Simulation summary

Task: estimate the r2SCAN result for Mn2Al (space group I4/mmm).
Answer: calculated E_g 0.00 eV

Q: What does r2SCAN+U give for CoFe3V2O10 (space group P1, triclinic)?
A: The ρ_calc is 4.92 g/cc and the E_hull (compound itself excluded from the hull) is 42 meV/atom.

Q: What does r2SCAN give for Pd8Si (space group Pbcm)?
A: The formation energy from the elements is -0.26 eV atom⁻¹.

Task: estimate the r2SCANh result for sinoite (Si2ON2).
Answer: magnetic moment per atom 0.00 μB per atom